BaMg2O3 [Immm], -0.8% biaxial strain in the (100) plane by PBE0 -> calculated electronic band gap 5.49 eV
TiSn2S3Se3 [P3m1, No. 156] by vdW-DF-cx (remark: doubtful: the gap is so narrow that the bands may be inverted) -> effective mass of electrons 0.73 mₑ